According to rev-vdW-DF2, the reaction SiHC(CH3)(NCH3)2* → Me-amd* + SiH* on Ni/Si-terminated NiSi(010) (axes b < a < c) (Me-amd: N,N'-dimethylacetamidinate) has a transition-state C–Si bond length for the bond being broken of 2.46 angstrom, a magnitude of the imaginary frequency at the transition state in the rigid-slab approximation of 223 cm^-1, a net Bader charge on the adsorbate in the activated complex of -0.95 e and a zero-point energy contribution to the forward activation barrier of -0.02 eV.